With PBE0, we obtain for ordered Ba₀.₂₅Sr₀.₇₅O (No. 221) an average volume per atom of 18 Å³ per atom. With r2SCAN, we obtain for melilite-type Tm₂Be₂GeO₇ an average volume per atom of 11 Å³ per atom.